{"formula": "Al3In2GaN6", "sg": "P1", "xc": "r²SCAN", "remark": "doubtful: it includes the strain energy of another functional's geometry", "formation energy referenced to the Cm phases of AlGaN2 and AlInN2 [meV/atom]": -7.426}